Calculated properties

| Crystal | Symmetry | Theory | Density of states within about 0.4 eV of the Fermi level [states/eV per atom] |
|---|---|---|---|
| InGa2S4 | Pm, monoclinic | DFT (LDA) | 0.172 |
| YSc2InN | P4/mmm, tetragonal | vdW-DF3-opt2 | 0.496 |